Simulation summary

Rb2PdF5 (P4/mmm), +2.4% biaxial strain in the (100) plane, other dimensions held by PBEsol => density of states within about 0.2 eV of the Fermi level 0.072 states/eV per atom, energy relative to the unstrained cell 5.319 meV/atom, mean in-plane stress, positive in tension 1.719 GPa
Ni6PbSn (Cmmm, no. 65) by AM05 => formation energy -0.06 eV/atom
NaPS2 (C2/c, no. 15), keeping the NaAsS2 lattice by HSE06 => calculated smallest direct gap 1.734 eV
Au4LaSr (Cmmm, no. 65) by r2SCAN (remark: doubtful: two programs disagree under PBEsol) => lattice constant b 8.291 Å
AlGaMgO4 (Cmc2_1, no. 36) by PBEsol => highest zone-centre vibration of the computed cell 753.3 cm⁻¹, energy of mixing from MgAl2O4 and MgGa2O4 in the Cmcm structure 5.887 meV/atom
AgRhTi4 (P4/mmm, no. 123) by WC => calculated band gap 0.00 eV
AuMgP (P4/nmm, no. 129) by PBEsol (remark: without LO-TO splitting) => highest zone-center phonon 338 cm-1
Ag2Al2STe3 (C2, no. 5) by PBEsol => volume 27.3 Å³/atom